1. Mo<sub>3</sub>WS<sub>7</sub>Te (P3m1, trigonal): r2SCAN+D3(BJ) hole mass (harmonic mean over directions) 1.193 m_e